Simulation summary

We ran ωB97M-V//ωB97X-D3(BJ) on Te(SH)⁺ → Te⁺ + SH (gas phase) (remark: not checked against measurements; a ground state's spin is unsure) and found that its dissociation energy at 0 K is 2.72 eV. We ran ωB97M-V//ωB97X-D3(BJ) on the gas-phase dissociation CrF⁺ → Cr⁺ + F (remark: not checked against measurements) and found that its dissociation energy at 0 K is 3.75 eV. When the gas-phase dissociation WFCl3⁺ → WFCl2⁺ + Cl is calculated with ωB97M-V//ωB97X-D3(BJ) (remark: not checked against measurements; a ground state's spin is unsure), the dissociation energy at 0 K is 3.81 eV. We ran ωB97M-V//ωB97X-D3(BJ) on the gas-phase dissociation MoMeF4⁻ → MoMeF3 + F⁻ (remark: not checked against measurements) and found that its dissociation energy at 0 K is 3.55 eV.